Simulation summary

When HfZrGa2 (C2) is calculated with r2SCAN, the density of states within about 0.4 eV of the Fermi level is 0.527 states/eV per atom.

We ran LDA on Zn2HfSiO6 (R3) and found that its hole mass (harmonic mean over directions) is 2.916 m_e.

We ran HSEsol on Ra2TeF2 (I4/mmm) and found that its calculated smallest direct gap is 3.145 eV.

When the Na2PtS2 (010) surface (Immm) (13.2 Å film) is calculated with HISS+SOC, the electron affinity is 3.76 eV.

We ran r2SCAN on CoSbTe (P21/c) and found that its mean distance from Te to its 4 nearest neighbours is 2.643 Å.

We ran r2SCAN on Ru substituting for Ti (next to 4 C and 2 N) in HfTi3C2N2 (P4/mmm) (1 in 12) and found that its lattice constant a is 4.383 Å, its lattice constant c is 4.350 Å, its mean distance from the doped site to its 6 nearest neighbours is 2.231 Å and its change in volume per atom is -0.205 %.

We ran HSE06 on ZrAg2 (I4/mmm) and found that its density of states within about 0.2 eV of the Fermi level is 0.292 states/eV per atom and its mean Fermi velocity is 2.902 10⁵ m/s.

When RhPt8 (I4/mmm) is calculated with optB86b-vdW, the density of states within about 0.4 eV of the Fermi level is 1.590 states/eV per atom.